When Mo5 Nb6 Ni1 [Immm] is calculated with PBEsol, the DOS near E_F (about ±0.4 eV) is 0.728 states/eV per atom, the VRH shear modulus G is 87.99 GPa, the Hill-averaged Young's modulus is 233.6 GPa, the Hill-averaged Poisson ratio is 0.327, the polycrystalline longitudinal elastic wave velocity v_l is 6.008 km s⁻¹ and the polycrystalline transverse sound velocity is 3.044 km s⁻¹.
When Bi6 Ce2 La1 Sn3 [C2/m] is calculated with r2SCAN, the DOS near E_F (about ±0.4 eV) is 1.347 states/eV per atom.
When Co8 Ta2 Ti1 W1 [P-4m2] is calculated with LDA (remark: doubtful: the result may owe much to the strain of another method's geometry), the DOS near E_F (about ±0.4 eV) is 1.611 states/eV per atom and the largest local magnetic moment (spin contribution) is 0.000 Bohr magnetons.
We ran PBEsol on BaFeO2H [P4/mmm] (spins up-up-down) and found that its DOS near E_F (about ±0.4 eV) is 0.376 states/eV per atom, its DOS spin polarization near E_F is -8.77 % and its largest local magnetic moment (spin contribution) is 2.665 Bohr magnetons.